Simulation summary

## solid Zr(C12H20N)(C7H7) (C12H20N has SMILES CC(C)(C)c1ccc(C(C)(C)C)[n-]1, C7H7 has SMILES C1=CC=C[CH-]C=C1), molecular crystal, space group P21/c, 4 formula units per primitive cell
rev-vdW-DF2 results
remark: this method missed its lab check on differences between like compounds; this functional's sublimation energies depend on the pseudopotentials
static sublimation energy (no vibrations): 123.0 kJ/mol
sublimation enthalpy at 298 K (estimated as the static energy minus 2RT): 118.0 kJ/mol
energy to separate the crystal into unrelaxed molecules: 124.6 kJ/mol
energy change of a free molecule on relaxing from its shape in the crystal: -1.6 kJ/mol

## Mo(110) + (2×1)-O(3-fold hollow) at θ = 1/2, reaction Ru(dmbd)(CO)3 → Ru(dmbd)(CO)2* + CO* (Ru(dmbd)(CO)3 = tricarbonyl(2,3-dimethylbutadiene)ruthenium), 1.12 nm² of surface per supercell
r2SCAN+rVV10 results
remark: this method missed its lab check on barriers; includes a rearrangement of the surface
activation barrier (from the adsorbed state): 0.24 eV